Simulation summary

With HISS, we obtain for an O vacancy with added 2 H near the interface of SiO2 on Si0.75Ge0.25(001) strained to Si (Si0.75Ge0.25 side of interface 1, d = 0.3 Å) (remark: one site in one model; one charge is only metastable; the same calculation in HSE06 missed its lab check) a (+2/0) charge transition level above the VBM of Si0.75Ge0.25 of -0.78 eV and a (+1/0) charge transition level above the VBM of Si0.75Ge0.25 of -1.96 eV.

Calculations on interstitial H near the interface of pseudomorphic Si on Si0.75Ge0.25(001) (depth 4.1 Å in Si0.75Ge0.25 (interface 1), 2-fold Si coordination for q = +1, 1-fold for q = -1) with DFT (r2SCAN) (remark: one site in one model; a metastable level in HSE06; the same calculation in HSE06 missed its lab check) yield a (+1/0) charge transition level above the VBM of Si0.75Ge0.25 of 0.42 eV and a (0/-1) charge transition level above the VBM of Si0.75Ge0.25 of 0.20 eV.